Calculated properties

With PET-MAD-S 1.6 (machine-learned potential), we obtain for In2ZnLa3 in P4/mmm (+2.25% biaxial strain in the (001) plane) (remark: without LO-TO splitting) a top zone-centre optical mode of 112 cm⁻¹.
With revM11, we obtain for Ca2BaAs2 in P-3m1 a calculated band gap of 6.44 eV.